First-principles data

SiBr3* → SiBr2* + Br* on the Si-terminated tetragonal WSi2(112) surface by RPBE//rev-vdW-DF2 (remark: the saddle has no imaginary mode on a rigid slab; the saddle is mainly another motion than the bond's breaking) => transition-state energy relative to the adsorbed reactant 0.47 eV
the product complex of the gas-phase reaction Si(CH3)2(N(CH3)2)2 + Si(OH)2(OSiH3)2 → Si(CH3)2(N(CH3)2)(OSi(OH)(OSiH3)2) + HN(CH3)2, singlet; second reactant: a molecular model of a geminal silanol; surface modeled: silica by ωB97X-D3(BJ) => hydrogen–nitrogen distance for the bond that the reaction forms 1.01 Å, Mayer bond index of the H-N bond that the reaction creates 0.97
alpha-molybdenum disilicide (I4/mmm, No. 139), P(Mo) defect by DFT-PBEsol (remark: not checked against measurements) => formation energy change ΔE_form for a -1.5% hydrostatic change in cell volume 123 meV, formation energy change ΔE_form for a +1.5% hydrostatic change in cell volume -130 meV, change in defect formation energy at -2% biaxial strain in the (001) plane 180 meV, change in defect formation energy at +2% biaxial strain in the (001) plane -350 meV, formation enthalpy change with uniaxial loading along [100] to -1% strain, for the preferred defect orientation 2 meV, formation enthalpy change with uniaxial loading along [100] to +1% strain, for the preferred defect orientation -96 meV
monoclinic HfO2 (P21/c), C on O's site next to S on O's site, charge +4, at a 3-fold site of O, C1 symmetry by PBEsol at r2SCAN's lattice => ⟨d(C–O)⟩ over 2 O neighbors of the defect C 1.322 Å
free-standing slab model of the anatase (I41/amd) TiO2 (101) surface containing 4 cation layers, 2×1 supercell, 2 H2O adsorbed on each surface per 39 Å² cell by r2SCAN on r2SCAN+rVV10 geometries (remark: the same calculation in r2SCAN+rVV10 missed its lab check) => γ_surf (mean of both faces, relative to the crystal and free H2O at 0 K) -0.05 J/m2, average adsorption energy E_ads per H2O molecule, referenced to the clean slab (negative if favourable) -0.865 eV
amorphous mixed oxide of indium, gallium and zinc in the atomic proportions 3:2:1, O atom (bonded to 2 In and 1 Ga; 3.32 Å from the defect) at an O vacancy holding one H (charge -1; as H on metal; the missing O was bonded to 3 In and 1 Ga; nearest metals Ga at 2.0 Å, In at 2.3 Å, In at 2.3 Å, In at 2.8 Å and Zn at 3.5 Å) by LAK on r2SCAN geometries (remark: such values missed their lab check; a learned potential made the glass; it may ionize in a larger cell; metals trap two of the electrons, and in HSE06 such forms are almost never as stable as charge +1; includes a lasting rearrangement of the glass) => C_Q(¹⁷O) 5.22 MHz
the gas-phase dissociative electron attachment e⁻ + Si2H5(NiPr2) → SiH3SiH2N(CH(CH3)2)CHCH3⁻ (rearranged) + CH3, parent molecule: (diisopropylamino)disilane by PBE0-D3(BJ)//ωB97X-D3(BJ) (remark: not checked against measurements) => thermochemical onset at 0 K 2.13 eV
a-HfO2 with Pt(111) top and bottom electrodes, mean line of the regular O atoms 3 to 5.5 Å from the metal in the amorphous HfO2 in a stack by PBEsol on r2SCAN geometries (remark: one small model of the interface; the stack has a lower, rebuilt form) => standard deviation of the initial-state O 1s core-level shift across atoms 0.24 eV
HCl adsorbed on the clean Si-Co-Si-terminated CoSi2(111) surface, molecular adsorption, coverage 0.91 nm⁻² by r2SCAN+rVV10 => deformation energy of the surface 0.00 eV, ΔE_def of the adsorbate 0.01 eV, adsorbate-surface interaction energy E_int at the adsorbed geometry -0.22 eV, ΔEc,nl on adsorption (nonlocal dispersion term) -0.10 eV, ΔZPVE upon adsorption 0.02 eV, highest normal-mode wavenumber of the adsorbate in the harmonic approximation 2671 cm^-1
β-Si3N4(0001) with mixed NH2 (6.0 per nm²) and NH (6.0 per nm²) termination, reaction Mo(CO)6 → Mo(CO)5* + CO (neutral ligand's displacement), in-plane supercell area 1.50 nm² by RPBE//r2SCAN+rVV10 (remark: not checked against measurements) => adsorption energy of the reactant before it reacts (negative values mean binding) 0.25 eV, net reaction energy including product desorption, from separated reactants to separated products 1.25 eV, best-site reaction energy including product desorption, from separated reactants to separated products (best of the sites found) 0.96 eV, reaction energy from separated reactants to adsorbed products, before desorption 1.30 eV, E_des (product) -0.05 eV
5-layer WSe2 film in the AbA/BcB/CaC/AbA/BcB configuration, registry given bottom first, anions in caps by DFT (LDA) (remark: not checked against measurements) => lattice constant (fixed at the monolayer value) 3.252 Å, dipole potential step (upper vacuum relative to lower vacuum) -264.6 mV, vertical electric polarisation P_2D (upwards taken as positive) -2.343 pC/m
bare NiAl(110), W atom (bonded to 6 F, and to Ni of the surface) of intact adsorbed WF6, coverage 1.08 per nm² by RPBE ΔSCF on r2SCAN+rVV10 geometries (remark: not checked against measurements; partly dissociated, with a bond stretched by over 18%; may be in another magnetic state; at best metastable, as a reacted form is lower; less sure for a transition metal in a compound) => XPS chemical shift of W 4f7/2 vs. W bonded to 6 F in WF6(g) (adsorbate-free surface work function added) -6.83 eV
gas-phase dissociation AlMeF2 → AlMeF + F by r2SCAN-D4//ωB97X-D3(BJ) (remark: not checked against measurements) => ΔE_diss(0 K) 6.67 eV
freestanding (101)-oriented ZrO2 thin film 8 cation layers thick, cut from the ferroelectric orthorhombic Pca2_1 phase, [001] polar axis, NH groups replacing oxygen one for one, 3 per 37 Å² on each face, face polarity from the unrelaxed cut by LDA on r2SCAN+rVV10 geometries (remark: not checked against measurements) => relative energy of the parent bulk polymorph, referenced to bulk monoclinic P21/c 40.1 meV per cation
defective WZ Al0.83Sc0.17N ([V_cation] = 4.17% of cation sites, [V_N] = 4.17% of N sites, mutually compensating), fully relaxed Al38Sc8N46 supercell, one special quasi-random structure by DFT-HSE06 => a-axis length 3.205 Å, c lattice parameter 4.951 Å
4H-silicon carbide, O(C)-Va(C) complex, 4H polytype, charge +2, on the C site with 4 Si at 1.89 Å and the C site with 4 Si at 1.88 to 1.90 Å, atom: C with 4 Si at 1.85 to 1.92 Å, 3.0 Å from the defect by DFT-r2SCAN (remark: the vacancy's electrons may be shared out unevenly) => net Bader charge on C in the ground state -2.72 e, defect-induced change in the Bader charge on carbon 0.01 e
gaseous GeCl3(NHEt) by PBE0-D3(BJ) => molecular dipole 2.81 D, orbital energy of the HOMO -7.78 eV, calculated E_LUMO − E_HOMO 6.24 eV, zero point energy 229.3 kJ mol⁻¹, standard-state entropy at 298 K 432 J/(mol K), strongest infrared absorption peak, harmonic wavenumber 1141 cm^-1
InGaZnO4 (P2/m), In on Zn's site, Ga and Zn ordered in rows, charge +1, atom: O with 2 Ga at 1.94 to 1.95 Å, 1 Zn at 2.07 Å and 1 In at 2.25 Å, 2.2 Å from the defect by r2SCAN ΔSCF (remark: such values missed their lab check) => ΔEB(O 1s) relative to the same site in the perfect lattice 0.81 eV, O 1s binding energy minus its site-averaged value in the defect-free lattice 1.07 eV, O 1s initial-state CLS vs. the equivalent site in defect-free bulk 0.92 eV, ΔEB(O 1s) due to final-state effects (vs. the same site in the pristine host) -0.11 eV
gaseous MnCp, name: (cyclopentadienyl)manganese by B2GP-PLYP-D3(BJ)//ωB97X-D3(BJ) (remark: this method's mean absolute error is over its lab check's limit) => adiabatic ionization energy (AIE) 6.74 eV
Zn(acac) adsorbed on Pt(111), acac: acetylacetonate by RPBE//rev-vdW-DF2 (remark: the same calculation in rev-vdW-DF2 missed its lab check) => E_f (vs. Zn(s), CH4(g), H2O(g), H2(g)) 5.43 eV
Si-Ge bond breaking by HF(aq) in SiGe modeled as a SiH2(GeH3)-GeH3 cluster, extra explicit waters: 3, etchant: 1 M, mechanism: associative by ωB97M-V/SMD//B3LYP-D4 (remark: this method missed its lab check) => electronic energy of the pre-reaction complex with respect to the separated reactants -23.3 kJ mol⁻¹, ΔE_elec of TS1 (Si–F formation, 2 H transfers) vs. separated reactants 27.8 kJ mol⁻¹, electronic energy of adduct IM1 with respect to the separated reactants 25.6 kJ mol⁻¹, electronic energy of TS2 (Si-Ge bond cleavage) relative to the separated reactants 45.9 kJ mol⁻¹, relative electronic energy of the second intermediate (bond cleaved, new group at the center, separated reactants set to zero) 44.9 kJ mol⁻¹, electronic energy of TS3 (H transfer) relative to the separated reactants 45.9 kJ mol⁻¹
rutile TiO2 with 1 La for Ti and 1 F for O in 16 formula units, lowest arrangement found, stress-free, space group Cm, the ideal rutile cell's axes a ≤ b, single domain at 0 K and fixed strain by r2SCAN+rVV10 with PBEsol's Born charges and ε∞ (remark: this method missed its lab check; the rutile cell is partly reconstructed; the rutile cell can't hold a distortion that may lower it; the cell is polar, so this may be a frozen ferroelectric's response; undoped rutile TiO2 comes out much too soft) => mean zero-frequency dielectric permittivity ε(0) 168, static dielectric tensor component εaa 146, b-axis static k value 147, static relative permittivity along the c axis 212
monoclinic gallium oxide, O(i) defect, charge +1, spin 1/2, about C1 symmetry, nucleus: O with 3 Ga at 1.84 to 1.96 Å, 2.44 Å from the atom with the most spin by r2SCAN on HSE06 geometries => ¹⁷O CQ 5.03 MHz, integrated spin magnetization in the atom's Voronoi volume 0.015 electrons
Si(nPr)(OMe)3 adsorbed on bare Cu2O(111), molecular adsorption, coverage 0.81 nm⁻² by ωB97M-V//r2SCAN+rVV10 (remark: not checked against measurements) => adsorption energy, negative when adsorption is favourable -2.50 eV
NH* dissociation to H* and N* on the Ru(10-11) surface by r2SCAN+rVV10//rev-vdW-DF2 (remark: the same calculation in rev-vdW-DF2 missed its lab check) => transition-state energy relative to the adsorbed reactant 1.28 eV
gaseous GeCl3(acac), name: (acetylacetonato)trichlorogermane by ωB97M-V//ωB97X-D3(BJ) => C(2p) character of the hole left by vertical ionisation 59 %, O(2p) character of the hole left by vertical ionisation 31 %, Cl(3p) character of the hole left by vertical ionisation 5 %, RMS radius of the orbital vacated by vertical ionization 1.9 Å
sinoite (disilicon dinitride oxide), Ni(Si) defect by DFT-HSE06 (remark: this method missed its lab check) => most positive stable charge state 1 e, minimum stable charge state -2 e
aqueous-phase deprotonation [Ru(C6H5N3)(H2O)5]³⁺ → [Ru(C6H5N3)(OH)(H2O)4]²⁺ + H⁺, ligand, in any protonation state: benzotriazole by r2SCAN-D4/SMD//B3LYP-D4 with 12 explicit outer waters (remark: the same calculation in ωB97M-V/SMD missed its lab check; the method's mean absolute error on like measurements is 2.6 log units; a structure keeps a stray imaginary mode) => negative base-10 logarithm of the acid dissociation constant at 25 °C -4.7
periodically repeated stack of (001)-oriented TiO2 and SnO2 layers on a common anatase lattice, 2 and 2 cation planes in turn, stress-free, space group Pmma, the ideal anatase cell's axes a ≤ b by DFT-PBEsol (remark: the same calculation in r2SCAN+rVV10 missed its lab check) => wavenumber of the soft transverse optical phonon polarised along a 105 cm^-1, b-axis soft-mode frequency 36 cm^-1, soft-mode frequency ωs in the c direction 394 cm^-1, relative weight of the soft mode in the phonon part of the permittivity (E ∥ a) 0.72, soft-mode fraction of the ionic dielectric constant along b 0.58, relative contribution of the soft mode to the lattice dielectric constant along c 0.86
elementary step CCHCHCC* → CHCHCC* + C* on the Mo/N termination of β-Mo2N(001) by RPBE//rev-vdW-DF2 => transition-state energy relative to the adsorbed reactant 1.02 eV
a Si dangling bond (backed by two N and one O) with added NH2 near the interface of Si4O5N2 on Si(001), 1.9 Å into the amorphous Si4O5N2 from interface 1 by HISS (remark: one site in one model; the site was built around H, so may be tight; a lower structure may be missing; not checked against measurements) => binding energy with respect to a gas-phase NH2 radical, positive when bound, with charge q = 0 before and after 4.73 eV, binding energy (positive if bound) relative to a free NH2 radical (Fermi level at the VBM of Si) 3.44 eV, binding energy (positive if bound) relative to a free NH2 radical (Fermi level at mid-gap of Si) 4.14 eV, binding energy (positive if bound) relative to a free NH2 radical (Fermi level at the CBM of Si) 4.73 eV
clean IrO2(110), etch step CH3Cl(g) → CH3 (on 1 Ir) + Cl (on 1 Ir) (CH3Cl breaking its C-Cl bond), 1.20 nm² slab cell by RPBE//r2SCAN+rVV10 (remark: not checked against measurements; its electronic state is in doubt) => ΔE from the separated reactants to the product -1.46 eV